[PET-OMat-S (machine-learned potential)] GaMg6NZn2 (P4/mmm, No. 123) (remark: without LO-TO splitting): top optical phonon = 646 cm-1
[GGA-PBEsol] HfAl (P-6m2) (remark: without LO-TO splitting): top optical phonon = 295 cm-1
[r²SCAN] ordered Sc0.5Al0.5N (P4/mmm, No. 123), +1.6% biaxial strain in the (110) plane, other dimensions held (remark: without LO-TO splitting): top optical phonon = 618 cm-1
[GGA-PBE] HfO6Pb2Ti (P4mm, No. 99) (remark: without LO-TO splitting): top optical phonon = 762 cm-1